First-principles data

Calculations on the Sn_Si defect (site 2 of 2) in HfSiC2 [P63mc] (1 out of 12) with GGA-PBEsol yield a substitution energy of 1.2 eV.
Calculations on Se substituting for P (site 2 of 2) in Hg2Ge2P3As [C2] (1 in 12) with GGA-PBEsol (remark: doubtful) yield a substitution energy of 0.0 eV.
With r²SCAN, we obtain for Al substituting for Ge (site 3 of 3) in Ge3Si [Pmma] (1 in 24) a substitution energy of 0.5 eV.
With PBEsol+D3, we obtain for the K_Ba defect (next to 4 Cl and 2 Si) in Ba4SiCl4 [C2/m] (1 out of 12) (remark: doubtful: it includes the strain energy of another functional's geometry) a substitution energy of 0.8 eV.
With r2SCAN+SOC, we obtain for the Si_Ga defect in intermetallic Hf4ZnGa [P4/mcc] (1 out of 4) (remark: doubtful: it includes the strain energy of another functional's geometry) a substitution energy of -1.0 eV.
Calculations on Sb substituting for Se (site 1 of 7) in TaMo3Se7Te [P1] (1 in 14) with rVV10 yield a substitution energy of 1.8 eV.
Calculations on the Se_Te defect in Y2TeS [R3m] (1 out of 13) with HSE (remark: doubtful: it includes the strain energy of another functional's geometry) yield a substitution energy of -0.6 eV.
With GGA-PBEsol, we obtain for Ag substituting for Mg in Mg2GeO4 [Fd-3m] (1 in 16) a substitution energy of 6.7 eV.
With r²SCAN, we obtain for the As_O defect (site 1 of 4) in barium zinc oxide (Ba2ZnO3) [C2/c] (1 out of 12) a substitution energy of 4.9 eV.
With PET-OMat-S (machine-learned potential), we obtain for the Lu_Ta defect in tantalum silicide (Ta2Si) [I4/mcm] (1 out of 16) a substitution energy of 0.8 eV.
With r2SCAN+D3(BJ)-ATM, we obtain for the P_Te defect in hafnium telluride (Hf5Te4) [I4/m] (1 out of 12) a substitution energy of -0.5 eV.
With rev-vdW-DF2, we obtain for the Zn_Al defect in magnesium aluminum selenide (Mg2Al2Se5) [P-3m1] (1 out of 8) a substitution energy of 1.1 eV.
With r2SCAN+D3(BJ)-ATM, we obtain for the N_Se defect (4-fold site) in cesium yttrium zinc selenide (CsYZnSe3) [Cmcm] (1 out of 18) (remark: doubtful: it includes the strain energy of another functional's geometry) a substitution energy of 3.4 eV.
Calculations on the Ge_In defect in intermetallic TiCu9In2 [R-3m] (1 out of 8) with GGA-PBEsol (remark: doubtful) yield a substitution energy of 0.4 eV.
With r²SCAN, we obtain for Cl substituting for Te in AgAlTe2 [I-42d] (1 in 16) a substitution energy of 0.8 eV.
Calculations on the Cl_I defect (site 3 of 6) in rhenium iodide (ReI3) [P21/m] (1 out of 18) with SOGGA (remark: doubtful: it includes the strain energy of another functional's geometry) yield a substitution energy of -0.6 eV.